* CsAg2Br3 [Cmcm, No. 63], Cl_Br (4-fold site), 1 of 12 replaced: r2SCAN meta-GGA a 10.58 Å, b lattice parameter 13.47 Å, cell length c 5.807 Å, mean distance between the dopant and its 4 nearest neighbours 2.742 Å, relative variation of the volume per atom -0.881 %
* Mg2VI6 [C2/m, No. 12], sheet, 2-layer: DFT-LDA electron effective mass 1.52 mₑ